First-principles data

* Au9AgIn2 (P4/mmm), neutral Ag interstitial, 24-atom cell: HSE06 hybrid DFT (remark: doubtful) near-Fermi-level density of states (DOS, window half-width ≈ 0.4 eV) 0.253 states/eV per atom
* CrB-type NbB, gallium at the boron position (GaB), sublattice concentration 1/14: SOGGA11 near-Fermi-level density of states (DOS, window half-width ≈ 0.4 eV) 0.256 states/eV per atom
* Ca2Zn7Ga (P-4m2), Au substituting for Zn (site 2 of 5), 14.3% Au: HSE06 hybrid DFT near-Fermi-level density of states (DOS, window half-width ≈ 0.4 eV) 0.365 states/eV per atom
* Ta2Rh5Ni (Pbam), iron at the nickel position (FeNi), sublattice concentration 1/4: HSE06 hybrid DFT (remark: doubtful: the cells may be in different spin or electronic states, so their differences needn't come from the stated change) near-Fermi-level density of states (DOS, window half-width ≈ 0.4 eV) 0.302 states/eV per atom